{"compound": "CrNi5", "space_group": "P4/mmm, #123", "system": "(101) surface plane, thickness t = 9.5 Å", "method": "DFT (PBEsol)", "remark": "doubtful", "spin polarisation near the Fermi level [%]": -48.55}
{"compound": "Ba3Cr2O8", "space_group": "R-3m, #166", "system": "lanthanum-on-barium substitution (La_Ba) (6-fold site), 1/6 substitution", "method": "r2SCAN+rVV10", "spin polarisation near the Fermi level [%]": 99.96, "total spin magnetic moment of the cell [μB]": 5, "maximum site-projected spin moment [μB]": 1.248}
{"compound": "Co2Pd2Ni3", "space_group": "R3m, #160", "system": "(11-20) surface plane, thickness t = 3.9 Å", "method": "DFT (PBEsol)", "remark": "doubtful", "spin polarisation near the Fermi level [%]": -70.55}
{"compound": "4H-BaCrO3", "space_group": "P63/mmc, #194", "system": "neutral barium-site vacancy (V_Ba) (site 1 of 2), simulation box of 40 atoms", "method": "hybrid DFT (HSE06)", "remark": "not the ground state", "spin polarisation near the Fermi level [%]": 99.64, "total spin magnetic moment of the cell [μB]": 14, "maximum site-projected spin moment [μB]": 1.802}
{"compound": "CaLa5S8", "space_group": "I-4, #82", "system": "gadolinium-on-lanthanum substitution (Gd_La) (site 1 of 2), 1/10 substitution", "method": "hybrid DFT (HSE06)", "spin polarisation near the Fermi level [%]": -0.01, "total spin magnetic moment of the cell [μB]": 7.102, "maximum site-projected spin moment [μB]": 7.263}
{"compound": "NbRhNi4", "space_group": "F-43m, #216", "system": "cobalt-on-rhodium substitution (Co_Rh), 1/4 substitution", "method": "DFT (PBEsol)", "spin polarisation near the Fermi level [%]": -14.06}
{"compound": "Au5Sn", "space_group": "R32", "system": "Fe substituting for Sn, 1 in 4", "method": "HSE12", "spin polarisation near the Fermi level [%]": 4.26, "maximum site-projected spin moment [μB]": 3.747}
{"compound": "Ti2Co3Ni", "space_group": "R-3m, #166", "system": "tantalum-on-titanium substitution (Ta_Ti), 1/8 substitution", "method": "DFT (r2SCAN)", "spin polarisation near the Fermi level [%]": -24.71, "total spin magnetic moment of the cell [μB]": 11.42, "maximum site-projected spin moment [μB]": 1.591}